[r2SCAN+rVV10] GeSiS [#194]: cell volume per atom = 21.6 A^3/atom
[r2SCAN+rVV10] Nd2Tb4O8(O2) [#10]: cell volume per atom = 13.9 A^3/atom
[r2SCAN+rVV10] ZrSbAs [#58]: cell volume per atom = 21.7 A^3/atom
[r²SCAN] Ge3WN4 [P-1]: cell volume per atom = 14.3 A^3/atom
[r2SCAN+rVV10] Bi4O5S [#15]: cell volume per atom = 18.2 A^3/atom
[r²SCAN] FeOsO4 [P2/c]: cell volume per atom = 10.4 A^3/atom
[r2SCAN+U] LiNiMnRuO6 [#146]: cell volume per atom = 9.8 A^3/atom
[r²SCAN] ZrCoPd2 [P3m1]: cell volume per atom = 15.1 A^3/atom
[r2SCAN+rVV10] Sn3O5 [#15]: cell volume per atom = 14.1 A^3/atom
[r2SCAN+rVV10] Ti4CO2 [#160]: cell volume per atom = 11.0 A^3/atom
[r2SCAN+rVV10] MgGeBi2 [#156]: cell volume per atom = 28.9 A^3/atom
[r²SCAN] CoPdZn2 [#123]: cell volume per atom = 13.1 A^3/atom
[r²SCAN] Sr2CaSi2O7 [#113]: cell volume per atom = 15.2 A^3/atom
[r²SCAN] dicalcium stannide [#189]: cell volume per atom = 32.3 A^3/atom
[r2SCAN+rVV10] CsAsTe [#82]: cell volume per atom = 46.7 A^3/atom
[r2SCAN+rVV10] BiCu2InTe4 [Pnma]: cell volume per atom = 29.8 A^3/atom